With r2SCAN-L, we obtain for ordered ZrIn0.5Al0.25Ga0.25 (Cmmm) (biaxially strained by -2% in the (001) plane) (remark: doubtful: the average over energy may be far from the value at the Fermi level itself, and can even change the other way) an electronic density of states near the Fermi level (within about 0.4 eV) of 0.649 states/eV per atom.
Calculations on thortveitite-type Sc2Ge2O7 (under 12 GPa) with rigid-ion Morse (force field) yield a volume of 12 Å³ per atom.
Calculations on Mn2FePtNi8 (Cm) (biaxially strained by -1.6% in the (100) plane) with r2SCAN meta-GGA yield a volume of 11 Å³ per atom.
Calculations on Na3AsS4 (Pmn21) with PBE0 yield a calculated min. direct gap of 4.229 eV.